DFT results

RhAsP (space group P2$_1$/c), (010)-oriented surface, 11.8 Å thick layer by r²SCAN → surface energy 1.42 J/m²
Cu$_8$Se (space group I4/mmm), (100)-oriented surface, 15.6 Å thick layer by LDA (remark: doubtful: it includes the strain energy of another functional's geometry) → surface energy 1.87 J/m²